Calculated properties

Formula	Symmetry	Functional	450 nm reflectance [%]	550 nm reflectance [%]	633 nm reflectance [%]	650 nm reflectance [%]
V₂B	I4/mcm	r2SCAN meta-GGA	56	57	59	59
PdGaAl4	I41/amd	r2SCAN meta-GGA	66	54	48	47
Hf₂Zr	Cmcm	r2SCAN meta-GGA	58	60	57	56
V2Rh3Pt3	P-6m2	r2SCAN meta-GGA	71	71	68	67
Y₃Pd₂Zn₃	P-62m	r2SCAN meta-GGA	51	51	60	62
GaTh5Se4	I4/m	r²SCAN+rVV10	35	42	52	53
LaHfCu	P4/nmm	r2SCAN meta-GGA	56	57	61	62
ScMg₂Rh₄In	P4/mmm	r2SCAN meta-GGA	48	55	55	55
ZrIr₂Pd	P4/mmm	r2SCAN meta-GGA	60	52	49	50
Rh₂AuIn	P4/mmm	r2SCAN meta-GGA	52	56	59	59
BaNiIrP₂	I-4m2	r2SCAN meta-GGA	32	29	39	42
Zr₂Rh₃Cd	P-3m1	r2SCAN meta-GGA	44	46	47	48
LaAlSn	I41md	r2SCAN meta-GGA	46	42	44	46
Pt₅AlGe	P4/mmm	r2SCAN meta-GGA	66	60	63	64
Zr₂NbBi	P4/mmm	r2SCAN meta-GGA	53	53	53	53
SrPtSb2	Cmcm	r²SCAN+rVV10	44	45	48	49
RhPdGe₂	Pmc2₁	r2SCAN meta-GGA	52	53	51	51
Zr₂IrAu	P4/mmm	r2SCAN meta-GGA	43	55	63	64
BaNiZrS₃	Cmcm	r2SCAN meta-GGA	36	36	38	39
Sc₂Mg₂CuAuZn₂	P-4m2	r2SCAN meta-GGA	34	42	55	59
LaNiRhGaSn	P4/nmm	r2SCAN meta-GGA	49	53	53	53
Ag₃Zn	C2/m	r2SCAN meta-GGA	65	89	92	92
HfCoPdZn	F-43m	r2SCAN meta-GGA	41	52	50	51
SrP₂	P2₁/m	r2SCAN meta-GGA	28	25	27	28
SrCa	P4/mmm	r2SCAN meta-GGA	64	76	78	78
Ti₅Sn₂P₂	Cmce	r2SCAN meta-GGA	45	48	51	52
Ca₂Au₂Hg₃	Cmmm	r2SCAN meta-GGA	62	65	68	68
PtSc6Se5	C2/m	r2SCAN meta-GGA	25	32	37	39
SrPdAg₄	P-6m2	r2SCAN meta-GGA	44	58	75	76
Sr₂Pd₃GeSb₄	P-4m2	r2SCAN meta-GGA	45	44	46	46
Ce₂ONSe	P3m1	r2SCAN meta-GGA	31	33	30	29
PdPt₂As	Cmcm	r2SCAN meta-GGA	52	54	58	58